compound  space group  case  theory  remark  result  lab value
spinel MgV2O4  Fd-3m  -  r2SCAN  not the ground state  cell parameter a 8.391 angstrom; calculated density 4.277 g cm⁻³; avg. NN distance rNN 1.975 angstrom; minimum distance from Mg to its nearest neighbors 1.957 angstrom; longest center-to-vertex distance in the Mg coordination polyhedron 1.957 angstrom  a = 8.405 Å (spinel), density = 4.246 g/cm³ (spinel, X-ray density)
ordered AlAs0.4Sb0.6  #160  -  HISS  -  calculated band gap 1.48 eV  -
MnIn  P6/mmm  +2% uniaxial strain along [11-20], other dimensions held  SevenNet-0 (machine-learned potential)  -  strain energy per atom 2.892 meV per atom; uniaxial tensile stress (negative in compression) 2.307 GPa  -
Y2O2Te  #139  -  HSE06  -  cell parameter a 3.912 angstrom; lattice parameter c 12.44 angstrom; calculated density 5.885 g cm⁻³; avg. NN distance rNN 2.472 angstrom; minimum distance from O to its nearest neighbors 2.231 angstrom; longest center-to-vertex distance in the O coordination polyhedron 2.231 angstrom  -
CsAlS2  #15  -  r2SCAN  -  minimum distance from Cs to its nearest neighbors 3.692 angstrom; longest center-to-vertex distance in the Cs coordination polyhedron 3.771 angstrom  -
Cs2AuCuSe2  C2/m  -  PBEsol  -  ΔHf -0.72 eV/atom  -
Nb8Ag  #139  (001) biaxial strain, ε = -0.5%  PET-OMat-S (machine-learned potential)  without LO-TO splitting  maximum zone-center phonon frequency (no LO-TO splitting) 213 cm-1  -
La2ZrTaGe2  #71  -  PET-OMat-S (machine-learned potential)  -  bulk elastic modulus 58 GPa  -
HgBe3STe3  #38  -  PBEsol  -  calculated density 5.875 g cm⁻³; avg. NN distance rNN 2.313 angstrom; cell parameter a 4.002 angstrom; cell parameter along the b axis 7.976 angstrom; lattice parameter c 11.38 angstrom; average distance from the Be site to its first coordination shell 2.317 angstrom  -
orthorhombic Cu2GeSe3  -  (010) biaxial strain, ε = -1%  LDA  -  mean density of states in a window of roughly ±0.2 eV centred on EF 0.139 states/eV per atom  -
Hf2Mo2CN2  #44  same cell size and shape as Hf2Nb2CN2  r2SCAN  -  mean density of states in a window of roughly ±0.2 eV centred on EF 0.459 states/eV per atom  -
Al5P4As  I-4m2  -3.6% uniaxial strain along [100], other dimensions held  MS-B86bl  -  strain energy per atom 14.40 meV per atom; uniaxial tensile stress (negative in compression) -6.117 GPa  -